Calculated properties

Sc$_{3}$Si$_{5}$ (P31m)
functional: HISS
N(E) within ~0.4 eV of E$_{F}$: 0.300 states/eV per atom

RbAgC$_{2}$ (P4/mmm), point defect $\mathrm{Cs_{Rb}}$, 1 in 8
functional: HSE06
remark: doubtful: it includes the strain energy of another functional's geometry
substitution energy E$_{sub}$: 0.0 eV